With GGA-PBE, we obtain for SrLi2GeS4 (I-42m) an incompressibility of 41 GPa. Calculations on InCu4Zr (F-43m) with GGA-PBE yield a net magnetization of 0.00 μ_B/atom. Calculations on NbCa2N2 (R3m) with r2SCAN+rVV10 yield a ρ of 4.19 g/cm³, a decomposition energy ΔE_d (compound minus competing phases) of 65 meV/atom, a cohesive energy E_c of 5.28 eV atom⁻¹ and a total density of states (TDOS) at E_F of 0.23 per eV per atom. With r2SCAN+D4, we obtain for SBr2 (P2_1) a net magnetization of 0.00 μ_B/atom. With the RPA on formation and cohesion (on PBEsol's orbitals), we obtain for KRh2As2 (I4/mmm) an E_coh (RPA) of 4.04 eV atom⁻¹. With r2SCAN+rVV10, we obtain for In7Si8O16Se7 (P-6) a ρ of 3.96 g/cm³, a decomposition energy ΔE_d (compound minus competing phases) of 33 meV/atom and a cohesive energy E_c of 5.34 eV atom⁻¹. With r2SCAN+U, with Eu²⁺ and U = 5 eV, we obtain for Eu4P2O (I4/mmm) an energy position of the first unoccupied 4f state from r²SCAN+U of 8.9 eV and a highest filled 4f level in r2SCAN+U of -1.1 eV. With r2SCAN+D3, we obtain for YSb3F12 (Cm) a V/N of 15.2 Å^3/atom. Calculations on Bi3LaO4Te2 (C2/m) with r2SCAN+D4 yield a net magnetization of 0.00 μ_B/atom. Calculations on Zn4Pd4La3 (Immm) with r²SCAN yield a net magnetization of 0.00 μ_B/atom. Calculations on WOBr4 (I4) with GGA-PBE yield a calculated band gap of 1.14 eV. With r2SCAN+D4, we obtain for CN2S2Cl2 (Cmcm) a formation energy per atom of 0.08 eV atom⁻¹. When Nb2N (hexagonal, P63/mmc) is measured, the density is 8.31 g/cm³ (theoretical density). With r²SCAN, we obtain for β-Nb2N (P-31m) a ρ of 8.21 g/cm³, a decomposition energy ΔE_d (compound minus competing phases) of -152 meV/atom, a cohesive energy E_c of 6.94 eV atom⁻¹ and a total density of states (TDOS) at E_F of 0.37 per eV per atom. Calculations on UPbO4 (Pbcm) with r2SCAN+rVV10 yield a V/N of 15.1 Å^3/atom. With r2SCAN+U+rVV10, we obtain for NiSb2O4 (P4_2/mbc) a ρ of 5.86 g/cm³ and a decomposition energy ΔE_d (compound minus competing phases) of -24 meV/atom. With HSE06, we obtain for Cs5S2Cl (P2_1/c) a calculated E_g^dir of 3.05 eV. Calculations on HgIn2S4 (Fd-3m) with r2SCAN+rVV10 yield a formation energy per atom of -0.65 eV atom⁻¹. With r²SCAN, we obtain for Nb4MnN5 (Cm) a formation energy per atom of -1.18 eV atom⁻¹. With r2SCAN+rVV10, we obtain for LuCa2I6 (P2/m) a V/N of 38.6 Å^3/atom. With r²SCAN, we obtain for Co3MnMgSc (R3m) a ferromagnetic stabilization energy at fixed geometry of 77.9 meV per magnetic atom, a change in the magnetic energy difference (antiparallel minus parallel) per 1% volume increase of -1.14 meV per magnetic atom, a volume change on going from antiparallel to parallel spin order of -0.78 % and a ratio of local moment magnitudes in the ferromagnetic state to those in the antiferromagnetic state of 1.05. Calculations on scheelite WCaO4 with HSE06 yield a calculated E_g^dir of 5.68 eV. Experimentally, NbS4 (amorphous) has a density of 3.38 g/cm³ (mechanochemically prepared powder, gas pycnometry). With HSEsol, we obtain for NbS4 (P-1) a calculated E_g^dir of 1.47 eV, a ρ of 3.28 g/cm³ and a decomposition energy ΔE_d (compound minus competing phases) of 22 meV/atom. With r²SCAN, we obtain for Tc2Mg3H15 (R3) a V/N of 9.3 Å^3/atom. Calculations on ZrI3 (Cmcm) with r2SCAN+D4 yield a net magnetization of 0.00 μ_B/atom.